[HSE06] SnCdCs2Se4 (I-42m): calculated lowest direct bandgap = 2.68 eV, calculated E_gap with SO coupling = 2.52 eV, calculated min. direct gap (incl. SOC) = 2.52 eV
[HSE06] WH2Br6 (C2/c): calculated lowest direct bandgap = 1.31 eV
[HSE06] C10H15CuN3O4 (P-1): calculated lowest direct bandgap = 3.36 eV
[HSE06] Pb4HgBr8 (C2/m): calculated lowest direct bandgap = 2.53 eV, calculated E_gap with SO coupling = 1.93 eV, calculated min. direct gap (incl. SOC) = 2.07 eV
[r2SCAN] Na8CmO6 (P-1): calculated lowest direct bandgap = 0.44 eV
[HSE06] Sr3Sb4S9 (Pna2_1): calculated lowest direct bandgap = 1.69 eV, calculated E_gap with SO coupling = 1.63 eV, calculated min. direct gap (incl. SOC) = 1.63 eV
[HSE06] C12H10Li2O6 (C2/c): calculated lowest direct bandgap = 3.14 eV, calculated E_gap with SO coupling = 3.14 eV
[HSE06] CoZnGeO4 (P4_122): calculated lowest direct bandgap = 3.46 eV
[HSE06] C5H9NS2 (P-1): calculated lowest direct bandgap = 4.23 eV, calculated E_gap with SO coupling = 4.06 eV
[HSE06] Ti3FeBaNa2KSi4O18 (P1): calculated lowest direct bandgap = 3.98 eV
[r2SCAN] Mg3(OH)2F4 (Pnnm): calculated lowest direct bandgap = 6.65 eV
[HSE06] C16H15NO8 (P-1): calculated lowest direct bandgap = 3.25 eV, calculated E_gap with SO coupling = 3.15 eV